Computed values

| formula | symmetry | theory | remark | computed E<sub>g</sub> [eV] |
|---|---|---|---|---|
| tetragonal Hf-Ir compound Hf<sub>3</sub>Ir | I-42m | r²SCAN+rVV10 | - | 0.00 |
| monoclinic gallium aluminum phosphide GaAl<sub>2</sub>P<sub>3</sub> | Cc | DD-RSH-CAM with spin-orbit coupling | - | 2.41 |
| monoclinic thulium molybdenum oxide Tm<sub>2</sub>MoO<sub>6</sub> | C2/c | HSE06 | 4f levels left out | 3.52 |
| orthorhombic cadmium platinum oxide CdPt<sub>3</sub>O<sub>6</sub> | Cmmm | HSE06 | - | 1.24 |